{"formula": "collapsed tetragonal CaFe2As2", "sg": "I4/mmm", "case": "neutral Ca vacancy, 25-atom cell, from the pure elements", "xc": "MACE-MPA-0 (machine-learned potential)", "E_form [eV]": 2.67}